{"formula": "cadmium selenide", "sg": "P6_3mc", "case": "P substituting for Se at the I2 intrinsic stacking fault on (0001), q = -1", "xc": "r²SCAN (VASP)", "remark": "not checked against measurements; uncertain by about 0.01 eV from the potential step across the fault", "dopant segregation energy at the site closest to the fault plane, taken from the side of the polar fault with the lower dopant energy, negative values meaning segregation is favored [eV]": 0.014, "dopant segregation energy at the most favorable site near the fault, taken from the side of the polar fault with the lower dopant energy, negative values meaning segregation is favored [eV]": -0.003}
{"formula": "model 4 of the polar SiO2/4H-SiC interfaces", "case": "C atom (bonded to 1 H at 1.08 Å and 3 C at 1.62 to 1.66 Å; 1.2 Å from the defect's centre; 0.9 Å into the 4H-SiC from the interface at the Si face (0001) of 4H-SiC) at a regular C-C bond with added 2 F (charge -2; 0.2 Å into the amorphous SiO2 from the interface at the Si face (0001) of 4H-SiC) in a stack", "xc": "r²SCAN ΔSCF on HSE06 geometries", "remark": "atoms' shifts narrowly missed their lab check; one small model of the interface; the passivant doesn't stay bonded at the defect", "C 1s XPS peak shift toward higher binding energy relative to the mean line inside defect-free 4H-SiC [eV]": 1.42}
{"formula": "m-phase HfO2(010) film between TiN(001) contacts", "case": "added F atom (bonded to 5 Ti at 2.18 to 2.37 Å; 2.3 Å into the electrode from the electrode's outer plane) at interstitial F (2.3 Å into the electrode from the electrode's outer plane) in a stack", "xc": "PBEsol ΔSCF on r²SCAN geometries", "remark": "atoms' shifts narrowly missed their lab check; one small model of the interface; the stack has a lower, rebuilt form; includes a wider rearrangement of the stack; atoms move off their sites", "F 1s XPS peak position in binding energy (EF = 0, calibrated to one measured peak) [eV]": 686.30}
{"formula": "4H-SiC", "sg": "P63mc", "case": "C on Si's site next to F on C's site, on the hexagonal site of Si and the quasi-cubic site of C, net spin 1 μB at charge 0 and 0 μB at charge -1", "xc": "DD-r²SCAN", "acceptor ionization energy (−/0) [eV]": 3.13, "transition level ε(−/0) measured down from the CBM [eV]": 0.38}
{"formula": "a 4-atom Pd cluster on monolayer 1T-PtSe2", "case": "lowest form found, unreacted with the surface", "xc": "PBEsol", "remark": "the same calculation in r2SCAN+rVV10 missed its lab check", "energy released per atom when isolated adatoms aggregate into the cluster (positive if exothermic) [eV]": 0.30, "energy per atom above the bulk-metal reference [eV]": 1.30, "per-atom atomisation energy of the adsorbed cluster into gas-phase atoms, leaving the clean slab [eV]": 3.14}
{"formula": "cobalt(40-43) surface", "sg": "P6_3/mmc", "case": "unreconstructed stepped surface, (10-11) terraces with closely spaced top two planes, edge termination second lowest in PBEsol energy, with 6-fold coordinated Co as its least coordinated atom", "xc": "RPBE on rescaled PBEsol geometries", "remark": "not checked against measurements", "vacuum work function [eV]": 4.41, "experiment": "Co (phase not stated): work function 5 eV (clean surface in vacuum)"}
{"formula": "a parallel bilayer of GaSe midway between AbbA BccB and AbbA CaaC stacking", "case": "under a vertical pressure of 8 GPa, sites lettered from the bottom, anions in capitals", "xc": "HSE06-D3(BJ) on r²SCAN+rVV10 geometries", "remark": "not checked against measurements; sensitive to the layer spacing, which this method didn't relax", "relative enthalpy (energy) w.r.t. the AbbA BccB stacking configuration [meV per unit cell]": 92.30}
{"formula": "amorphous Ga-Zn-O with Ga:Zn = 2:1", "case": "Ga atom (bonded to 4 O; 3.56 Å from the defect) at an O vacancy (charge +2; the missing O was bonded to 2 Ga and 1 Zn; nearest metals Zn at 2.2 Å, Ga at 2.7 Å, Ga at 3.3 Å, Ga at 3.5 Å and Zn at 3.5 Å)", "xc": "r2SCAN", "remark": "such values missed their lab check; a learned potential made the glass", "NQCC C_Q for Ga-71 [MHz]": -12.0, "electric field gradient asymmetry parameter": 0.74}
{"formula": "initially bare Si0.5Ge0.5(100), with buckled dimers (p(2×2)), after adsorbing 1.6 O per nm²", "case": "reaction H2O(g) → O(surface) + H2(g), 1.23 nm² cell", "xc": "rev-vdW-DF2//r²SCAN+rVV10", "remark": "r2SCAN+rVV10 missed its lab check on metals; a rebuilt layer, which a real surface needn't reach; one random arrangement of the alloy", "avg. reaction energy, zero to current coverage [eV]": -1.27}
{"formula": "short-circuited capacitor of tetragonal P4mm PbTiO3(001) with O-terminated IrO2(110) electrodes", "case": "11 cation planes thick, ending in PbO, rutile IrO2 strained to fit the film, single domain", "xc": "r²SCAN+rVV10", "remark": "this method missed its lab check; an electrode reconstructed; an interface reacted; includes any change in the interface's bonding", "Φn(P away from electrode) − Φn(P toward electrode) [eV]": 0.38, "λ_eff [angstrom]": 0.020}
{"formula": "layered hexagonal (held flat) ZnO with Ca on 16.7% of the cation sites", "case": "stress-free, one quasi-random Zn40Ca8O48 cell", "xc": "r2SCAN", "remark": "not checked against measurements", "cell parameter a [angstrom]": 3.498, "c-axis lattice parameter [angstrom]": 4.549}
{"formula": "amorphous In-Ga-O with In:Ga = 1:5", "case": "O atom (bonded to 3 Ga; 2.85 Å from the defect) at interstitial H (charge -1; as a hydroxyl; nearest metals Ga at 2.6 Å, Ga at 2.6 Å, Ga at 2.8 Å, Ga at 2.8 Å and In at 3.0 Å)", "xc": "r2SCAN", "remark": "such values missed their lab check; a learned potential made the glass; the structure isn't a minimum in HSE06; metals trap two of the electrons, and in HSE06 such forms are almost never as stable as charge +1; includes a lasting rearrangement of the glass", "C_Q(¹⁷O) [MHz]": 6.13, "electric field gradient asymmetry parameter": 0.37}